Relaxed structures from a DFT study of these cases:
- an O vacancy with added 2 H near the interface of amorphous Al2O3 on amorphous SiO2
- an O vacancy near the interface of amorphous Al2O3 on amorphous SiO2

They can include metastable forms and reference structures, such as a clean host or a free molecule. Learned potentials proposed many of the starting structures, and made any amorphous part.

A periodic cell (Al52H2O147Si35, charge +2), relaxed in r2SCAN:
236
Lattice="11 0 0 0 11 0 0 0 24.3453" pbc="T T T"
Al 2.329 8.347 0.034
Al 5.314 1.04 0.106
Al 2.444 2.925 0.125
O 2.825 6.341 0.18
Si 7.074 7.425 0.282
O 1.003 1.966 0.419
O 4.128 8.711 0.361
O 3.998 2.159 0.532
Si 8.9 5.187 0.457
Al 5.993 4.806 0.564
O 2.28 10.276 0.59
Al 0.796 0.217 0.754
Al 10.482 2.837 0.886
O 9.431 1.551 1.241
O 7.649 4.377 1.183
O 6.003 6.54 1.182
Al 9.817 7.782 1.192
O 8.041 8.29 1.317
Al 3.75 10.06 1.54
O 5.103 0.178 1.707
O 9.566 6.069 1.702
O 1.72 7.919 1.668
O 2.573 3.78 1.755
Al 2.324 6.253 1.919
O 5.417 4.08 2.045
Al 4.107 2.985 2.176
O 10.878 3.609 2.439
O 0.571 10.825 2.511
Al 8.468 1.254 2.598
O 10.403 8.559 2.603
Al 1.207 9.149 2.843
O 7.458 10.818 2.825
Al 5.359 6.72 2.903
Al 7.382 9.074 2.88
Al 7.106 4.096 2.996
O 7.052 2.258 3.12
Al 10.273 5.186 3.099
O 5.828 8.366 3.111
O 3.011 9.784 3.121
Al 5.863 0.859 3.213
Al 1.472 3.661 3.21
O 1.196 5.564 3.154
O 3.619 6.416 3.152
O 4.362 1.965 3.599
O 8.718 4.425 3.739
Al 0.282 0.821 3.914
O 1.578 1.971 3.91
O 6.278 5.545 3.911
O 9.569 1.319 4.011
Al 10.126 8.034 4.282
O 8.337 8.515 4.293
O 2.746 3.995 4.412
O 10.096 6.316 4.482
O 0.892 8.523 4.513
Al 3.777 10.146 4.635
O 5.455 10.729 4.577
Al 2.82 5.719 4.709
Al 3.111 2.277 4.957
Al 9.388 2.347 5.435
Al 9.057 5.163 5.443
O 10.774 3.401 5.503
O 0.257 10.883 5.471
O 2.986 0.446 5.567
O 3.416 8.705 5.618
O 4.246 5.65 5.729
Al 6.052 5.825 5.699
Al 7.582 8.055 5.844
O 8.297 3.576 6.048
O 7.828 6.321 5.967
Al 1.734 8.239 6
H 9.944 8.714 6.056
Al 6.227 10.996 6.125
O 1.814 6.521 6.229
O 5.904 7.606 6.252
O 6.459 1.599 6.446
O 7.828 9.913 6.439
Al 9.743 10.42 6.444
Al 1.617 0.08 6.593
O 3.436 2.881 6.661
O 9.457 1.156 6.752
O 5.965 4.481 6.945
Al 4.509 8.383 6.948
O 10.015 5.42 7.002
Al 7.01 3.076 7.056
Al 10.85 3.897 7.164
Al 4.193 4.525 7.164
O 5.394 9.927 7.168
O 1.592 9.439 7.401
H 7.648 10.092 7.434
O 1.236 1.354 7.723
O 1.468 4.184 7.705
Al 1.776 5.888 8.038
Al 2.451 2.757 8.222
O 3.576 5.973 8.214
O 10.02 10.319 8.22
Al 10.491 1.185 8.369
Al 9.627 6.434 8.359
O 10.051 2.951 8.479
O 8.513 7.813 8.596
O 3.891 8.75 8.582
O 7.247 3.012 8.83
O 0.327 6.79 8.759
O 4.126 3.649 8.899
Al 5.597 9.662 8.921
O 7.322 10.396 9.009
Al 2.318 9.318 9.089
O 8.49 5.367 9.246
Al 8.841 9.453 9.27
O 5.093 0.237 9.612
Al 5.762 3.622 9.577
Al 7.182 6.582 9.633
Al 8.858 3.606 9.656
O 6.099 8.131 9.749
O 1.927 2.657 9.928
O 5.781 5.355 9.861
O 1.932 5.414 9.963
Al 3.851 5.418 9.99
O 2.463 10.79 10.038
O 10.934 0.871 10.188
Al 6.746 0.784 10.264
O 8.434 1.438 10.534
O 1.9 8.116 10.459
Al 0.687 6.671 10.577
Al 1.633 1.211 10.868
O 10.168 4.086 10.906
O 9.224 9.943 10.886
O 5.896 2.504 10.964
Al 4.122 10.88 11.035
Si 9.626 0.467 11.123
Al 1.558 3.986 11.143
O 10.142 7.32 11.096
O 4.155 6.797 11.242
O 7.492 6.979 11.349
Al 5.752 7.829 11.499
O 4.114 9.194 11.547
O 3.371 4.168 11.576
Si 3.07 7.971 11.63
O 6.081 0.012 11.794
O 7.846 3.905 11.751
O 3.147 0.91 12.082
O 1.021 2.442 12.235
O 1.04 5.536 12.182
Si 8.933 7.173 12.155
Si 9.353 4.337 12.306
Si 6.535 3.14 12.357
O 10.053 0.791 12.641
O 9.21 5.785 12.948
O 5.498 4.177 13.047
O 2.299 7.659 13.001
Si 3.861 4.117 13.134
O 6.038 8.299 13.114
O 8.696 8.325 13.246
O 6.954 1.929 13.329
Si 10.812 2.068 13.313
Si 6.338 0.411 13.369
O 9.843 3.341 13.45
Si 1.751 6.191 13.523
Si 3.441 1.142 13.702
O 3.465 2.743 13.905
O 3.063 5.3 13.914
O 4.87 0.483 14.037
Si 7.303 8.739 13.997
O 7.296 10.38 14.125
O 2.342 0.33 14.531
O 0.673 6.383 14.674
O 0.222 1.704 14.805
O 7.248 8.031 15.422
Si 1.172 0.673 15.613
Si 10.998 6.557 16.15
O 0.382 10.373 16.089
O 9.783 5.512 16.394
O 10.403 8.047 16.36
O 1.833 1.389 16.861
Si 6.927 7.97 16.999
O 1.179 6.3 17.203
O 5.451 7.359 17.243
Si 10.746 9.384 17.208
O 7.068 9.52 17.524
O 8.195 1.274 17.644
O 1.703 3.789 17.702
O 7.853 6.82 17.652
Si 8.87 5.574 17.752
O 8.2 4.084 17.94
O 3.232 8.363 17.911
O 9.497 10.062 17.953
Si 1.869 2.275 18.192
Si 1.902 5.297 18.23
O 3.464 5.728 18.2
Si 8.031 10.694 18.162
Si 4.251 7.154 18.277
O 0.737 9.007 18.411
Si 8.024 2.609 18.619
O 3.302 2.059 18.913
O 9.829 6.042 18.967
Si 2.225 9.03 18.98
O 6.534 2.369 19.247
O 2.64 10.55 19.238
O 0.746 1.756 19.262
O 1.208 5.346 19.702
O 7.425 10.913 19.668
O 4.726 7.274 19.84
Si 3.354 0.803 19.941
O 9.068 2.534 19.881
O 4.873 0.419 20.193
Si 6.355 1.04 20.181
Si 10.743 5.78 20.272
O 2.346 8.152 20.337
Si 0.804 1.385 20.859
Si 3.663 7.531 21.043
O 9.859 4.743 21.13
O 2.397 1.198 21.223
O 10.968 0.087 21.32
Si 9.613 3.184 21.273
O 10.982 6.944 21.324
O 6.552 1.472 21.704
O 0.069 2.574 21.67
O 3.348 6.21 21.91
O 4.295 8.624 22.054
O 9.813 9.002 22.161
O 8.547 2.93 22.47
Si 10.034 10.544 22.547
Si 10.948 7.917 22.589
O 8.629 0.319 22.708
Si 7.679 1.612 22.834
O 1.451 8.406 22.925
O 2.456 4.073 23.228
Si 3.401 5.366 23.278
Si 5.012 9.166 23.355
O 5.061 10.741 23.375
O 4.928 4.91 23.602
O 6.437 8.41 23.564
O 7.972 6.247 23.932
O 10.429 7.34 24.022
O 10.715 10.523 24.003
O 6.844 1.797 24.215
O 10.006 4.207 24.262

A periodic cell (Al52H2O147Si35, charge +2), relaxed in r2SCAN:
236
Lattice="11 0 0 0 11 0 0 0 24.3453" pbc="T T T"
Al 2.364 8.482 0.02
Al 5.314 1.013 0.126
Al 2.492 2.954 0.111
Si 7.13 7.428 0.12
O 2.847 6.304 0.187
O 4.182 8.626 0.214
O 1.069 1.975 0.42
Si 8.944 5.212 0.416
O 4.051 2.195 0.524
Al 6.019 4.8 0.511
O 2.496 10.266 0.646
Al 1.01 0.212 0.739
Al 10.524 2.837 0.849
O 7.675 4.388 1.111
O 6.077 6.554 1.072
O 9.395 1.61 1.153
O 8.026 8.364 1.173
Al 9.822 7.834 1.286
O 1.759 7.979 1.642
O 5.154 0.189 1.73
O 2.606 3.788 1.747
O 9.51 6.106 1.703
Al 4.032 9.796 1.672
Al 2.293 6.29 1.873
O 5.438 4.163 2.051
Al 4.145 3.019 2.156
O 10.874 3.597 2.421
Al 8.483 1.3 2.534
O 0.643 10.832 2.469
O 5.468 8.613 2.55
Al 7.146 9.186 2.581
Al 5.281 6.823 2.711
O 10.416 8.562 2.736
O 7.492 10.855 2.804
Al 7.13 4.15 2.923
Al 1.282 9.175 2.87
O 1.16 5.579 3.041
O 7.071 2.308 3.094
Al 10.285 5.199 3.051
O 3.599 6.459 3.122
Al 5.878 0.917 3.239
Al 1.479 3.704 3.178
O 3.056 9.801 3.172
O 4.391 2.028 3.599
O 8.7 4.465 3.704
H 7.539 7.167 3.731
O 6.334 5.828 3.802
Al 0.319 0.839 3.855
O 9.613 1.369 3.925
O 1.595 2.018 3.901
O 7.758 8.12 3.897
O 2.738 4.065 4.401
O 10.155 6.298 4.452
Al 10.326 8.037 4.471
O 1.097 8.469 4.524
O 5.506 10.768 4.593
Al 2.904 5.766 4.718
Al 3.82 10.234 4.665
Al 3.121 2.327 4.934
Al 9.399 2.412 5.332
O 10.753 3.53 5.402
Al 9.115 5.171 5.413
O 0.295 10.883 5.394
O 2.998 0.508 5.574
O 4.336 5.708 5.717
Al 6.136 5.952 5.682
Al 7.835 8.175 5.738
O 3.548 8.769 5.651
O 7.911 6.36 5.916
O 8.314 3.611 6.021
Al 1.889 8.262 6.037
O 7.917 9.986 6.02
Al 6.44 10.982 6.124
Al 9.661 10.44 6.247
O 1.912 6.541 6.274
O 6.07 7.703 6.252
O 6.473 1.623 6.464
Al 1.609 0.095 6.552
O 9.52 1.228 6.633
O 3.468 2.946 6.612
O 6.034 4.554 6.94
Al 4.689 8.497 6.93
Al 7.031 3.106 7.032
O 10.044 5.437 6.997
Al 10.901 3.928 7.082
Al 4.267 4.539 7.14
O 5.548 10.005 7.235
O 1.667 9.467 7.401
O 1.265 1.395 7.669
O 1.492 4.188 7.684
Al 1.82 5.878 8.05
O 10.063 10.42 8.064
Al 10.51 1.236 8.247
Al 2.492 2.76 8.184
O 3.621 5.872 8.276
Al 9.646 6.51 8.273
O 10.07 3.007 8.396
O 8.678 8.066 8.373
H 7.714 7.955 8.508
O 3.989 8.759 8.574
O 7.293 3.061 8.843
O 0.329 6.791 8.754
O 4.149 3.513 8.874
Al 5.67 9.674 8.958
O 8.411 5.522 9.149
Al 2.396 9.32 9.067
Al 8.95 9.684 9.193
O 7.329 10.345 9.299
Al 8.882 3.743 9.481
Al 5.727 3.403 9.62
O 5.105 0.202 9.71
O 6.195 7.954 9.678
O 1.948 2.659 9.902
Al 6.975 6.269 9.873
O 5.695 5.107 10.036
Al 3.828 5.303 10.043
O 1.913 5.39 9.97
O 10.914 0.972 10.119
O 2.464 10.771 10.058
O 1.92 8.083 10.415
Al 6.748 0.662 10.476
Al 0.654 6.658 10.568
Al 1.617 1.213 10.828
O 8.389 1.316 10.769
O 9.505 9.898 10.808
O 9.979 4.122 10.857
Si 9.71 0.446 11.141
O 5.893 2.389 11.053
Al 1.571 3.965 11.138
O 10.073 7.252 11.063
Al 4.1 10.845 11.094
O 4.173 6.746 11.231
O 7.42 6.873 11.458
Al 5.729 7.852 11.527
O 4.142 9.117 11.505
O 3.349 4.133 11.602
Si 3.067 7.906 11.595
O 7.701 3.956 11.903
O 5.98 10.934 11.951
O 3.104 0.855 12.134
O 1.015 2.493 12.192
O 0.993 5.511 12.165
Si 8.912 7.129 12.18
Si 9.246 4.309 12.31
Si 6.468 3.083 12.459
O 10.247 0.702 12.644
O 9.224 5.758 12.984
O 2.28 7.615 12.96
O 5.399 4.085 13.146
O 6.02 8.294 13.148
Si 3.775 4.058 13.188
O 8.668 8.332 13.216
Si 10.846 2.07 13.296
O 6.895 1.88 13.439
O 9.787 3.266 13.384
Si 6.267 0.372 13.508
Si 1.689 6.17 13.515
Si 3.367 1.089 13.76
O 3.335 2.693 13.944
O 2.976 5.258 13.932
Si 7.294 8.71 14.032
O 4.797 0.471 14.17
O 7.256 10.344 14.229
O 2.26 0.26 14.557
O 0.619 6.402 14.664
O 0.264 1.802 14.807
O 7.29 7.964 15.437
Si 1.115 0.697 15.633
O 0.228 10.459 16.096
Si 10.965 6.572 16.157
O 9.746 5.537 16.423
O 10.39 8.07 16.356
O 1.827 1.373 16.876
Si 6.912 7.948 17.009
O 1.151 6.296 17.196
O 5.428 7.337 17.194
Si 10.697 9.41 17.216
O 7.03 9.511 17.506
O 8.184 1.26 17.674
O 1.666 3.783 17.717
O 7.818 6.812 17.713
Si 8.861 5.585 17.804
O 3.216 8.355 17.865
O 8.224 4.079 17.996
O 9.445 10.015 18.011
Si 1.856 2.27 18.204
Si 1.873 5.297 18.23
O 3.437 5.715 18.163
Si 4.228 7.139 18.234
Si 7.99 10.675 18.18
O 0.746 9.068 18.373
Si 8.029 2.596 18.657
O 3.287 2.063 18.928
Si 2.231 9.037 18.947
O 9.829 6.085 19.001
O 2.693 10.537 19.232
O 0.731 1.742 19.265
O 6.536 2.369 19.281
O 1.198 5.369 19.711
O 7.377 10.884 19.679
O 4.71 7.258 19.79
O 9.062 2.495 19.925
Si 3.351 0.806 19.958
Si 6.361 1.044 20.224
O 4.866 0.467 20.267
Si 10.738 5.793 20.308
O 2.321 8.125 20.284
Si 0.79 1.376 20.862
Si 3.66 7.552 20.999
O 9.844 4.727 21.118
O 2.377 1.177 21.23
O 10.936 0.085 21.298
Si 9.616 3.171 21.303
O 10.97 6.913 21.413
O 6.628 1.457 21.735
O 0.08 2.572 21.685
O 3.382 6.263 21.92
O 4.304 8.723 21.908
O 9.836 9.011 22.239
O 8.581 2.927 22.527
Si 10.087 10.558 22.593
Si 10.976 7.926 22.654
O 8.68 0.315 22.818
Si 7.716 1.603 22.902
O 1.49 8.425 22.91
O 2.487 4.074 23.187
Si 5.043 9.158 23.239
Si 3.419 5.379 23.267
O 6.461 8.356 23.376
O 5.16 10.723 23.366
O 4.949 4.901 23.561
O 8.059 6.253 23.832
O 10.889 10.574 23.986
O 10.496 7.412 24.125
O 6.837 1.802 24.25
O 10.088 4.256 24.261

A periodic cell (Al52H2O147Si35, charge +2), relaxed in r2SCAN:
236
Lattice="11 0 0 0 11 0 0 0 24.3453" pbc="T T T"
Al 2.355 8.431 0.045
Al 5.31 0.981 0.139
Al 2.498 2.921 0.144
Si 7.126 7.411 0.128
O 2.824 6.285 0.199
O 4.174 8.588 0.249
O 1.077 1.935 0.433
Si 8.935 5.182 0.381
Al 6.005 4.781 0.514
O 4.063 2.176 0.555
O 2.487 10.221 0.694
Al 1.008 0.177 0.771
Al 10.526 2.797 0.835
O 7.668 4.357 1.091
O 6.071 6.532 1.074
O 9.405 1.574 1.183
O 8.028 8.324 1.201
Al 9.83 7.81 1.289
O 9.505 6.067 1.673
O 1.75 7.945 1.679
Al 4.031 9.77 1.7
O 5.156 0.165 1.755
O 2.616 3.755 1.787
Al 2.295 6.257 1.891
O 5.452 4.152 2.079
Al 4.161 2.996 2.186
O 10.903 3.568 2.397
O 0.652 10.818 2.513
Al 8.495 1.255 2.56
O 5.484 8.59 2.578
Al 7.165 9.148 2.616
Al 5.279 6.809 2.704
O 10.41 8.548 2.748
O 7.5 10.817 2.831
Al 7.157 4.088 2.89
Al 1.299 9.161 2.898
Al 10.298 5.164 2.991
O 7.075 2.266 3.093
O 1.168 5.549 3.07
O 3.607 6.422 3.128
Al 1.484 3.668 3.215
O 3.077 9.772 3.22
Al 5.88 0.885 3.263
O 4.399 2.016 3.634
O 8.719 4.379 3.688
O 6.375 5.862 3.807
H 7.494 7.156 3.792
Al 0.318 0.818 3.9
O 9.611 1.36 3.965
O 1.583 2.002 3.973
O 7.762 8.101 3.967
O 10.091 6.293 4.352
O 2.72 4.038 4.46
Al 10.326 8.008 4.474
O 1.082 8.489 4.566
O 5.519 10.781 4.649
Al 2.875 5.751 4.733
Al 3.842 10.216 4.721
Al 3.147 2.314 4.996
Al 9.379 2.45 5.335
O 10.712 3.626 5.353
Al 9.269 5.072 5.357
O 0.27 10.88 5.447
O 2.996 0.491 5.613
Al 6.064 5.942 5.617
O 4.321 5.683 5.703
O 3.616 8.745 5.705
Al 7.898 8.272 5.798
O 7.954 6.233 5.977
O 7.973 10.078 5.995
O 8.338 3.654 6.083
Al 1.937 8.28 6.06
Al 6.45 0.013 6.188
O 1.942 6.55 6.226
O 6.152 7.658 6.27
Al 9.665 10.588 6.327
O 6.526 1.654 6.527
Al 1.603 0.103 6.612
O 9.552 1.347 6.675
O 3.579 2.928 6.681
O 6.078 4.617 6.904
O 10.239 5.563 6.861
H 7.914 5.947 6.914
Al 0.009 4.003 7.047
Al 4.753 8.457 7.015
Al 7.036 3.152 7.103
Al 4.324 4.572 7.203
O 5.649 9.949 7.274
O 1.674 9.473 7.415
O 1.613 4.231 7.623
O 1.273 1.472 7.652
Al 1.927 5.923 8.028
Al 9.906 6.732 8.091
O 10.068 10.52 8.087
Al 2.556 2.786 8.21
O 3.706 5.997 8.244
Al 10.535 1.352 8.3
O 10.145 3.158 8.37
O 8.78 8.092 8.5
O 3.993 8.818 8.605
O 0.524 6.89 8.702
O 8.555 5.669 8.772
O 7.309 3.265 8.901
O 4.284 3.707 8.951
Al 5.695 9.697 9.042
Al 2.401 9.35 9.122
Al 8.947 9.738 9.201
O 7.338 10.428 9.329
Al 8.915 3.978 9.351
Al 7.646 7.046 9.446
O 5.082 0.259 9.694
O 6.187 8.001 9.663
Al 5.837 3.679 9.844
O 2.011 2.708 9.899
O 1.98 5.393 9.934
Al 3.861 5.411 10.048
O 2.421 10.87 9.99
O 10.876 1.097 10.12
O 5.716 5.362 10.339
Al 6.708 0.733 10.508
O 1.94 8.152 10.461
Al 0.797 6.711 10.564
Al 1.6 1.271 10.826
O 8.343 1.345 10.849
O 9.553 9.961 10.795
O 9.718 4.237 10.863
O 5.935 2.49 11.145
O 10.277 7.351 11.087
Al 4.064 10.928 11.096
Si 9.687 0.509 11.155
Al 1.677 4.003 11.167
O 4.047 6.842 11.212
O 7.772 6.823 11.164
Al 5.884 7.036 11.308
O 3.392 4.151 11.687
Si 3.057 8.043 11.713
O 3.886 9.359 11.757
O 5.868 0.006 11.929
O 3.04 0.978 12.095
O 1.042 5.511 12.13
Si 9.075 7.177 12.134
O 0.981 2.573 12.154
O 7.576 4.073 12.298
Si 9.152 4.382 12.381
O 10.272 0.754 12.639
Si 6.431 3.036 12.658
O 6.044 7.823 12.855
O 9.317 5.844 13.01
O 2.225 7.621 13.023
O 8.618 8.344 13.136
Si 10.842 2.135 13.288
Si 3.699 4.021 13.299
O 9.805 3.336 13.389
O 5.306 3.937 13.394
Si 6.13 0.296 13.507
O 6.874 1.756 13.538
Si 1.666 6.167 13.523
Si 3.242 1.094 13.741
Si 7.137 8.478 13.844
O 3.13 2.682 14.02
O 2.929 5.259 14.005
O 6.945 10.085 14.133
O 4.672 0.498 14.165
O 2.14 0.211 14.495
O 0.561 6.359 14.649
O 0.228 1.833 14.807
O 7.124 7.771 15.285
Si 1.035 0.671 15.6
Si 10.927 6.528 16.137
O 0.136 10.441 16.072
O 10.342 8.023 16.346
O 9.733 5.469 16.416
O 1.768 1.309 16.86
Si 6.859 7.867 16.877
O 1.119 6.269 17.179
O 5.378 7.295 17.185
Si 10.652 9.37 17.193
O 7.038 9.445 17.327
O 8.145 1.204 17.63
O 7.774 6.756 17.612
O 1.644 3.746 17.697
Si 8.817 5.539 17.769
O 3.198 8.348 17.887
O 8.188 4.029 17.982
O 9.41 9.96 18.017
Si 7.941 10.602 18.089
Si 1.823 2.227 18.171
Si 1.831 5.263 18.211
O 3.391 5.696 18.182
Si 4.194 7.113 18.238
O 0.719 9.034 18.341
Si 7.998 2.535 18.621
O 3.262 2.013 18.883
O 9.752 6.076 18.986
Si 2.187 9.01 18.954
O 0.71 1.724 19.263
O 6.515 2.299 19.269
O 2.615 10.51 19.285
O 7.278 10.772 19.572
O 1.129 5.33 19.683
O 4.678 7.227 19.799
Si 3.314 0.79 19.95
O 9.036 2.434 19.891
Si 6.33 0.954 20.176
O 4.82 0.427 20.263
Si 10.675 5.768 20.28
O 2.283 8.091 20.294
Si 0.779 1.377 20.862
Si 3.623 7.515 21.001
O 9.776 4.698 21.083
O 2.369 1.218 21.228
O 10.978 0.063 21.34
Si 9.566 3.139 21.261
O 10.933 6.866 21.413
O 6.651 1.301 21.695
O 0.03 2.558 21.673
O 3.344 6.221 21.924
O 4.276 8.665 21.939
O 9.847 8.989 22.246
O 8.517 2.903 22.48
Si 10.969 7.883 22.649
Si 10.115 10.529 22.617
O 8.723 0.305 22.853
Si 7.705 1.552 22.868
O 1.484 8.373 22.93
O 2.459 4.046 23.226
Si 3.389 5.352 23.275
Si 5.016 9.126 23.259
O 6.455 8.358 23.404
O 5.1 10.693 23.39
O 4.918 4.875 23.582
O 8.039 6.231 23.821
O 10.892 10.513 24.029
O 10.481 7.37 24.122
O 6.825 1.763 24.216
O 10.068 4.206 24.241

A periodic cell (Al52H2O147Si35, charge +2), relaxed in r2SCAN:
236
Lattice="11 0 0 0 11 0 0 0 24.3453" pbc="T T T"
Al 2.378 8.393 0.03
Al 5.344 0.998 0.124
Al 2.497 2.905 0.117
O 2.857 6.324 0.178
Si 7.123 7.425 0.195
O 4.194 8.654 0.339
O 1.055 1.937 0.389
Si 8.946 5.207 0.4
O 4.054 2.148 0.516
Al 6.035 4.795 0.52
O 2.42 10.255 0.631
Al 0.929 0.188 0.755
Al 10.52 2.803 0.821
O 7.699 4.388 1.138
O 6.071 6.535 1.123
O 9.425 1.562 1.187
Al 9.85 7.84 1.202
O 8.065 8.328 1.223
Al 3.901 9.94 1.628
O 9.575 6.104 1.666
O 1.776 7.948 1.671
O 5.151 0.19 1.751
O 2.632 3.729 1.764
Al 2.353 6.278 1.89
O 5.47 4.089 2.026
Al 4.178 2.959 2.153
O 10.923 3.554 2.393
O 0.661 10.841 2.511
Al 8.504 1.256 2.565
O 10.445 8.588 2.639
Al 5.379 6.783 2.808
Al 7.341 9.079 2.785
O 7.503 10.822 2.828
Al 7.145 4.133 2.944
Al 10.339 5.153 2.941
O 5.703 8.492 2.862
Al 1.275 9.159 2.877
O 1.185 5.546 3.038
O 7.116 2.289 3.14
O 3.651 6.417 3.134
Al 1.522 3.653 3.188
O 3.078 9.784 3.192
Al 5.917 0.869 3.271
O 4.411 2.007 3.623
O 8.769 4.537 3.673
Al 0.334 0.825 3.911
O 6.33 5.647 3.853
O 9.627 1.361 3.963
O 1.599 2.01 3.975
O 8.228 8.229 4.067
O 2.739 4.043 4.445
Al 10.088 8.214 4.364
O 10.299 6.323 4.464
O 0.965 8.515 4.531
Al 2.938 5.748 4.721
Al 3.859 10.195 4.705
O 5.524 10.797 4.671
H 0.161 6.289 4.927
Al 3.169 2.307 4.989
Al 9.374 2.358 5.386
O 10.665 3.588 5.382
Al 9.222 4.994 5.375
O 0.278 10.91 5.46
O 3.009 0.481 5.602
Al 6.08 5.899 5.62
O 3.558 8.719 5.673
O 4.32 5.709 5.752
Al 7.829 8.281 5.804
O 8.264 3.574 6.008
O 7.962 6.208 5.984
Al 1.852 8.292 6.009
O 1.867 6.534 6.142
O 7.938 10.072 6.094
Al 6.42 0 6.233
O 6.126 7.64 6.217
Al 9.678 10.481 6.379
Al 1.617 0.11 6.608
O 6.449 1.627 6.63
O 9.526 1.273 6.719
O 3.564 2.931 6.678
O 6.068 4.606 6.931
O 10.215 5.517 6.854
H 7.927 5.932 6.927
Al 4.7 8.412 6.987
Al 7.006 3.129 7.122
Al 10.992 3.959 7.073
Al 4.31 4.568 7.218
O 5.591 9.902 7.264
O 1.654 9.47 7.394
O 1.595 4.22 7.617
O 1.261 1.469 7.66
Al 1.89 5.914 8.017
Al 9.876 6.765 8.031
O 10.082 10.484 8.146
Al 2.545 2.778 8.215
O 3.66 5.991 8.24
Al 10.52 1.31 8.323
O 10.11 3.127 8.374
O 8.752 8.088 8.537
O 3.952 8.775 8.593
O 0.493 6.889 8.669
O 8.545 5.665 8.75
O 7.295 3.272 8.913
O 4.253 3.7 8.952
Al 5.657 9.662 9.03
Al 2.368 9.335 9.104
Al 8.919 9.726 9.231
O 7.301 10.405 9.324
Al 8.9 3.981 9.358
Al 7.63 7.029 9.453
O 5.049 0.234 9.677
O 6.159 7.974 9.66
Al 5.813 3.675 9.843
O 1.979 2.701 9.899
O 1.934 5.384 9.924
O 2.39 10.857 9.978
O 10.849 1.085 10.147
Al 3.82 5.398 10.054
O 5.678 5.351 10.34
Al 6.676 0.713 10.491
Al 0.758 6.704 10.547
O 1.902 8.143 10.451
Al 1.576 1.26 10.826
O 8.308 1.337 10.841
O 9.502 9.957 10.833
O 9.717 4.238 10.864
O 5.9 2.477 11.134
O 10.245 7.343 11.084
Al 4.034 10.915 11.08
Si 9.649 0.506 11.175
Al 1.635 3.996 11.167
O 4.011 6.833 11.206
O 7.741 6.796 11.169
Al 5.851 7.023 11.303
O 3.358 4.15 11.672
Si 3.022 8.037 11.699
O 3.858 9.347 11.741
O 5.835 -0.001 11.917
O 3.015 0.969 12.083
O 1.015 5.507 12.126
Si 9.045 7.167 12.133
O 0.956 2.563 12.163
O 7.564 4.05 12.269
Si 9.135 4.377 12.38
Si 6.407 3.027 12.64
O 10.223 0.761 12.662
O 6.014 7.815 12.849
O 9.288 5.837 13.013
O 2.198 7.622 13.016
O 8.588 8.336 13.131
Si 10.817 2.134 13.302
Si 3.679 4.022 13.283
O 9.787 3.342 13.4
O 5.288 3.942 13.368
Si 6.101 0.29 13.494
O 6.842 1.75 13.528
Si 1.646 6.166 13.512
Si 3.219 1.091 13.727
Si 7.107 8.474 13.835
O 3.117 2.68 14.004
O 2.912 5.258 13.992
O 6.918 10.081 14.12
O 4.644 0.489 14.156
O 2.111 0.212 14.479
O 0.548 6.362 14.642
O 0.206 1.834 14.821
O 7.1 7.775 15.28
Si 1.024 0.672 15.602
Si 10.931 6.528 16.135
O 0.135 10.441 16.089
O 9.738 5.466 16.404
O 10.346 8.021 16.36
O 1.779 1.306 16.852
Si 6.859 7.874 16.874
O 1.135 6.265 17.164
O 5.381 7.31 17.201
Si 10.657 9.366 17.208
O 7.049 9.45 17.327
O 8.157 1.202 17.628
O 7.776 6.755 17.595
O 1.687 3.748 17.669
Si 8.818 5.539 17.752
O 3.205 8.368 17.903
O 8.191 4.03 17.969
O 9.417 9.957 18.037
Si 7.95 10.604 18.095
Si 1.846 2.231 18.158
Si 1.848 5.263 18.198
O 3.402 5.718 18.207
Si 4.202 7.137 18.259
O 0.722 9.028 18.357
Si 8.005 2.538 18.611
O 3.286 2.012 18.867
O 9.758 6.082 18.961
Si 2.191 9.022 18.97
O 0.733 1.743 19.257
O 6.52 2.302 19.255
O 2.603 10.527 19.3
O 7.289 10.781 19.578
O 1.127 5.303 19.66
O 4.694 7.268 19.819
Si 3.326 0.802 19.947
O 9.044 2.443 19.882
Si 6.334 0.963 20.171
O 4.829 0.419 20.255
Si 10.68 5.766 20.251
O 2.299 8.111 20.312
Si 0.802 1.41 20.86
Si 3.633 7.523 21.022
O 9.763 4.721 21.068
O 2.394 1.256 21.226
Si 9.577 3.158 21.246
O 0.011 0.101 21.368
O 10.97 6.875 21.361
O 6.638 1.339 21.689
O 0.052 2.602 21.651
O 3.349 6.202 21.902
O 4.26 8.634 22.025
O 9.873 8.994 22.176
O 8.543 2.905 22.473
Si 10.988 7.887 22.597
Si 10.106 10.526 22.595
O 8.708 0.298 22.803
Si 7.715 1.563 22.847
O 1.494 8.378 22.921
O 2.476 4.062 23.232
Si 3.418 5.358 23.267
Si 5.032 9.135 23.313
O 5.109 10.705 23.388
O 6.458 8.363 23.456
O 4.948 4.898 23.579
O 8.023 6.244 23.858
O 10.476 7.346 24.048
O 10.817 10.47 24.044
O 6.856 1.777 24.209
O 10.066 4.22 24.246
